HSE12 run on FeBi3O7 (No. 20) (remark: not the ground state) finished: largest local magnetic moment (spin contribution) = 3.816 μ_B
HSE06 hybrid DFT run on SrP (No. 194), initialized in the NiAs-type phase (remark: doubtful: it includes the strain energy of another functional's geometry) finished: formation energy from the elements = -0.6 eV atom⁻¹